SevenNet-l3i5 (machine-learned potential) gives Pt5Fe [No. 12] a volume of 15.0 Å³/atom.